Computed values

## ordered Cd0.25Zn0.75S0.5Se0.5 (space group P-4m2, tetragonal), N replacing S, 1 of 8 replaced
r²SCAN results
substitutional energy: 3.64 eV

## palladium silicide (space group P4/nmm, tetragonal), Ge replacing Si, 1 of 8 replaced
r²SCAN results
substitutional energy: 0.43 eV

## Mn5Si3-type Y5Si3, K replacing Y (15-fold site), 1 of 20 replaced
LDA results
remark: doubtful: it includes the strain energy of another functional's geometry
substitutional energy: 2.59 eV

## strontium orthostannate (space group P42/ncm, tetragonal), Pb replacing Sn, 1 of 4 replaced
MS-B86bl results
remark: doubtful: it includes the strain energy of another functional's geometry
substitutional energy: 2.99 eV